Simulation summary

TaVN [P-3m1]
functional: OFR2
volume per atom: 11.9 Å³/atom

Ga2Sb [P63/mmc, hexagonal]
functional: DFT (r2SCAN)
remark: without LO-TO splitting
maximum zone-center phonon frequency (no LO-TO splitting): 129 cm-1

SrCaMgTeO6 [Cm]
functional: DFT (r2SCAN)
volume per atom: 12.1 Å³/atom

SrLi2GeS2Se2 [C2, monoclinic], (001) plane strained biaxially by -1%
functional: hybrid DFT (HSE06)
calculated smallest valence-to-conduction band gap at the same k-point: 2.620 eV